1. AlN, Mo_Al center, charge -1, spin 2, about C1 symmetry, nucleus: Al with 4 N at 1.82 to 1.90 Å, 3.19 Å from the atom with the most spin: r²SCAN on HSE06 geometries (remark: the isotropic part lacks core polarization) isotropic ²⁷Al HFCC 7.86 MHz, b(²⁷Al) = (A∥ − A_iso)/2 -0.49 MHz